DFT results

Formula; Symmetry; System; Method; Remark; Result
bare Co(0001) slab; -; inhibitor layer of bis(dimethylamino)dimethylsilane (bound by SiMe2(NMe2)2 → SiC6H17N2* + ½ H2), 1.47 nm² periodic slab model; optB88-vdW//r2SCAN+rVV10; "r2SCAN+rVV10 missed its lab check on layers' densities and losses; another form might fill its gaps"; "mean reaction energy of the molecules added between 0 and 0.7 per nm² -0.88 eV; mean reaction energy of the molecules added between 0.7 and 1.4 per nm² -0.47 eV"
the reaction AlI3* + RhCl3* → AlClI3* + RhCl2* on Al/Rh-terminated RhAl(110); -; -; harmonic transition-state theory on RPBE//rev-vdW-DF2; "close to its periodic image, so may depend on the cell's size; further bonds break past the saddle"; "200 °C forward rate constant per site at unit coverages, log10(k/s⁻¹) 5.7; 300 °C forward rate constant per site at unit coverages, log10(k/s⁻¹) 6.8; 400 °C forward rate constant per site at unit coverages, log10(k/s⁻¹) 7.5; log10 of the reverse rate constant in s⁻¹ at 300 °C, per site at unit coverages 0.5"
ruthenium metal; P6_3/mmc, hexagonal; substitutional Be (Be_Ru); r2SCAN + defect scattering theory; -; "isotropic average of the dilute-limit defect resistivity per at.% 6.78 μΩ cm per at.%; a-axis residual resistivity per atomic percent in the dilute limit 7.16 μΩ cm per at.%; dilute-limit defect resistivity per at.% for current along c 6.03 μΩ cm per at.%"
the reaction Ti(NH)Br* → TiNBr* + H* on N/Ti-terminated TiN(100); -; -; r2SCAN+rVV10//rev-vdW-DF2; "the same calculation in rev-vdW-DF2 missed its lab check; the barrier may be too low, as DFT didn't follow the whole path"; intrinsic activation energy of the surface step, from the adsorbed reactant 0.97 eV
the second transition state in the aqueous cleavage of the Si-O bond of Si(OSiH3)F2-OSiH3 (a cluster model of SiO2) by H2O2 (keeping its O-O bond); -; "3 further explicit waters, etchant at 1 mol/L, associative path; at this point: Si-O breaks and H transfer"; ωB97M-V/SMD//B3LYP-D4; -; "Si-O Wiberg bond order (bond to the leaving group) 0.20; IAO atomic charge at the Si centre 2.01 e; IAO atomic charge on the departing O atom -0.88 e"
diamond cubic Si; Fd-3m; interstitial H, charge -1, no free-carrier scattering, 1e20 defects/cm³; PBEsol (partly with r2SCAN force constants) + T-matrix and Boltzmann transport; "the same calculation in r2SCAN missed its lab check on dopants that give free carriers; from a small supercell, whose images affect the defect strongly"; "average phonon-defect scattering rate at 1 THz 0.032 ns⁻¹; average phonon-defect scattering rate at 1.5 THz 0.19 ns⁻¹; average phonon-defect scattering rate at 2 THz 0.87 ns⁻¹; average phonon-defect scattering rate at 3 THz 110 ns⁻¹; average phonon-defect scattering rate at 4 THz 67 ns⁻¹; average phonon-defect scattering rate at 6 THz 51 ns⁻¹"
β-Si3N4(0001) terminated with 6.0 NH2 and 6.0 NH groups per nm²; -; "reaction N-AlEt2* + NH3 → N-AlEt(NH2)* + C2H6 (co-reactant's ligand exchange; following N-H* + AlEt3 → N-AlEt2* + C2H6; the grafted Al is bonded to one N and two NH2 of the surface), 1.50 nm² simulation cell"; transition-state theory on r2SCAN+rVV10; "this method missed its lab check on barriers; a higher saddle may lie on the way; a lower path may exist"; "log10 of the surface reaction rate constant in s⁻¹, starting from the adsorbed state, at 300 °C -2.7; log10 of the surface reaction rate constant in s⁻¹, starting from the adsorbed state, at 400 °C -0.5"
amorphous Al2O3 with 7.2 OH per nm²; -; "reaction MoCl5 → MoCl4* + Cl* at a full inhibitor layer of butylphosphonic acid (bound by BuPO3H2 + OH* → PC4H10O3* + H2O; 5.4 per nm²), less one molecule per cell,, 1.11 nm² cell"; r2SCAN+rVV10; "not checked against measurements; an unconfirmed saddle; one patch of a glass that a learned potential made; the reference layer relaxed to a lower form; the slab has a lower form"; "TS energy relative to separated reactants 0.56 eV; activation barrier relative to the adsorbed state 2.07 eV; transition-state energy difference between the inhibited and uninhibited surfaces (inhibited − uninhibited, each at its best site) 2.32 eV"
bare, unpassivated NiSi(010) (space group No. 62, Pnma setting, b shortest); -; "surface Si atom (bonded to 4 Ni and Si, and to C of the adsorbate; level with the adsorbate-free surface's top heavy atom; one of 3 alike) beside intact adsorbed benzene, at a coverage of 0.89/nm²"; r2SCAN ΔSCF on r2SCAN+rVV10 geometries; "its lab check passed, but had no case like this; the thin slab distorts; the surface is metastable, as it has a lower form"; "binding energy of the Si 2p3/2 photoemission line (zero at the Fermi level, calibrated using one measured line) 99.56 eV; Si 2p3/2 chemical shift referenced to the substrate's own Si 2p3/2 line 0.00 eV; initial-state contribution to the Si 2p3/2 core-level shift relative to the substrate peak -0.01 eV; final-state (screening) contribution to the Si 2p3/2 binding energy shift from the substrate line 0.01 eV"
bare AlN(10-10); -; "band of the antisymmetric Al-N stretch of N bonded to two Al and Mo (mixed with the skeletal bend at Mo bonded to Cl, N and two O; one mode per cell) at the reacting site after the step MoO2Cl2 → MoO2Cl* + Cl*, slab model with a cell area of 0.9 nm²"; rev-vdW-DF2; "not checked against measurements; the product may have lower forms"; absolute IR intensity A per cell (E-field perpendicular to the surface) 0.0 km/mol
the gas-phase ion-pair formation e⁻ + AlMe2(hfac) → AlMe(hfac)⁺ + CH3⁻ + e⁻; -; hfac: hexafluoroacetylacetonato; ωB97M-V//ωB97X-D3(BJ); not checked against measurements; minimum energy thermochemically required for the reaction at 0 K 9.49 eV
Ge-H cleavage reaction between the HF2⁻ anion and SiGe in aqueous media (cluster model: Ge(SiH3)2(OH)-H); -; adduct-free direct pathway, 1 M etchant, 3 added explicit waters; PBE0-D3(BJ)/SMD//B3LYP-D4; this method missed its lab check; "Gibbs free energy of the reactant complex relative to the separated reactants at 25 °C 19.9 kJ/mol; Gibbs free energy of activation for Ge–F bond formation, Ge–H bond cleavage and H transfer at 25 °C relative to the separated reactants 108.1 kJ/mol; ΔG of the product complex vs. separated reactants (25 °C) 12.6 kJ/mol"
OH-terminated m-HfO2(-111) (terminal OH: 2.3 nm⁻², bridging OH: 2.3 nm⁻²); -; "surface Hf atom (bonded to 6 O, and to S of the adsorbate; 1.8 Å below the adsorbate-free surface's top heavy atom) beside intact adsorbed BuSH, at a coverage of 0.76/nm²"; PBEsol ΔSCF on r2SCAN+rVV10 geometries; "its lab check passed, but had no case like this; less sure for a transition metal in a compound"; Hf 4f7/2 chemical shift referenced to the substrate's own Hf 4f7/2 line 0.06 eV
short-circuited metal-insulator-metal stack (metal: Pt(111), insulator: wurtzite AlN(0001)); -; idealized single-domain stack with sharp interfaces, film of 12 cation planes, its in-plane lattice imposed on cubic close-packed Pt; RPBE on r2SCAN+rVV10 geometries; "not checked against measurements; an electrode reconstructed"; out-of-plane electric field Ez inside the film (negative if antiparallel to P) -0.2 MV/cm
InGaZnO4; P2/m; vacancy of In next to a vacancy of O, Ga and Zn ordered in rows, charge 0, spin 1/2, on the In site with 6 O at a mean 2.19 Å and the O site with 3 In and 1 Zn at a mean 2.12 Å, about Cs symmetry, nucleus: Ga with 5 O at 1.86 to 2.22 Å, 4.61 Å from the atom with the most spin, mean of 2 alike; PBEsol on HSE06 geometries; the isotropic part lacks core polarization; "isotropic hf interaction constant a of ⁶⁹Ga -10.3 MHz; axial hyperfine coupling constant b of ⁶⁹Ga (with A∥ = a + 2b) 0.49 MHz"
gas-phase reaction [SiMe2]2 → 2 SiMe2; -; -; CCSD(T)//PBE0-D3(BJ); not checked against measurements; Δ_dissH(298 K) 219.2 kJ/mol
neutral Ne atom interacting with a neutral Sr atom in vacuum; -; lowest-energy electronic solution found, vs. two non-interacting atoms; scalar-relativistic ωB97M-V; not checked against measurements; "potential energy of interaction with the atoms 0.5 Å apart 803.4 eV; potential energy of interaction with the atoms 0.6 Å apart 469.5 eV; potential energy of interaction with the atoms 0.7 Å apart 275.8 eV; potential energy of interaction with the atoms 0.8 Å apart 166.3 eV; potential energy of interaction with the atoms 0.9 Å apart 104.8 eV; potential energy of interaction with the atoms 1 Å apart 69.14 eV"
the aqueous cleavage of the Si-Si bond of SiH2(OH)-SiH2CH3 (a cluster model of carbon-doped silicon) by OH⁻; -; 3 further explicit waters, etchant at 1 mol/L, associative path; r2SCAN-D4/SMD//B3LYP-D4; this method missed its lab check; "Gibbs free energy of the reactant complex relative to the separated reactants at 25 °C -14.7 kJ/mol; first transition-state free energy referenced to the reactants at infinite separation (silicon–oxygen bond formation, 25 °C) 37.8 kJ/mol; G(adduct intermediate) − G(separated reactants) at 25 °C 19.7 kJ/mol; TS2 free energy referenced to the infinitely separated reactants (Si–Si bond rupture and H transfer, 25 °C) 52.8 kJ/mol; ΔG of the product complex vs. separated reactants (25 °C) -112.4 kJ/mol"
amorphous In-Ga-Zn oxide (In:Ga:Zn = 2:2:1); -; "Zn atom (bonded to 4 O; 3.28 Å from the defect) at interstitial H (charge -1; as H on metal; nearest metals In at 1.8 Å, Ga at 1.9 Å, Zn at 3.3 Å, In at 3.4 Å and In at 3.4 Å)"; r²SCAN; "such values missed their lab check; a learned potential made the glass; usually not the lowest form at this charge; includes a lasting rearrangement of the glass; the sign means little, as η is near 1"; "⁶⁷Zn quadrupole coupling constant (C_Q) 21.4 MHz; EFG tensor asymmetry 0.98"
the gas-phase dissociation Si(nBu)Cl3⁺ → SiCl3⁺ + nBu; -; -; ωB97M-V//ωB97X-D3(BJ); not checked against measurements; energy change on dissociation at 0 K 1.81 eV
reaction InH(NH2)2(g) + e⁻ → In(NH2)2⁻(g) + H(g); -; -; PBE0-D3(BJ)//ωB97X-D3(BJ); not checked against measurements; minimum energy thermochemically required for the reaction at 0 K 1.19 eV
amorphous Ta2O5 surface with an OH density of 4.7 nm⁻²; -; trimethoxy(propyl)silane adsorbed, 1.27 nm² periodic slab model; transition-state theory on HSE06-D3(BJ)//r2SCAN+rVV10; "not checked against measurements; one patch of a glass that a learned potential made; the slab has a lower form"; "Arrhenius E_des for intact molecular desorption at 250 °C 1.59 eV; log10 of the rate constant for non-dissociative desorption in s⁻¹ at 150 °C 2.7; log10 of the rate constant for non-dissociative desorption in s⁻¹ at 250 °C 6.3; log10 of the rate constant for non-dissociative desorption in s⁻¹ at 350 °C 8.7; log10 of the rate constant for non-dissociative desorption in s⁻¹ at 450 °C 10.5"
tungstenite (tungsten disulphide); P6_3/mmc, hexagonal; Al at the W position (Al_W); HSE; "a lower state may be missing; not checked against measurements"; "ZPL position for electron capture by a center of charge 0 1.26 eV; Franck-Condon shift dFC for capture of an electron by a center of charge 0 0.06 eV; emission peak energy for radiative electron capture in charge state 0 1.20 eV; PL FWHM (300 K, electron capture, initial charge 0) 0.13 eV"
wurtzite AlN with La on 33.3% of the cation sites; -; (0001) film at -1% biaxial strain, one quasi-random Al32La16N48 cell, single domain; r2SCAN+rVV10; this method missed its lab check; piezoelectric strain coefficient d33,f of a clamped thin film, normal to the film plane 4.06 pm/V